Computed values

formula  system  functional  remark  r(Hf–F) for the bond formed, product structure [Å]  r(N–Hf) for the bond formed, product structure [Å]
fluorine-functionalized amorphous HfO2 at a coverage of 6.7 F/nm²  reaction Hf(NMe2)4 → Hf(NMe2)3* + NMe2* (Hf(NMe2)4 = tetrakis(dimethylamido)hafnium), supercell area of 1.19 nm²  r2SCAN+rVV10  one patch of a glass that a learned potential made; the slab has a lower form  2.16  2.17